{"formula": "Hf1 Mo3 N6 Nb2", "sg": "P-6m2, No. 187", "case": "17% unlike-species pairs, P-6m2 ordering", "xc": "GGA-PBEsol", "density of states within about 0.4 eV of the Fermi energy [states/eV per atom]": 0.469, "energy difference ΔE with respect to the P3m1 ordered configuration [meV per atom]": -0.030}